According to PBE, orthorhombic HfZrN (Cmmm) (-1.6% isotropic strain within the (100) plane) has an atomic volume of 15.6 Å³ per atom.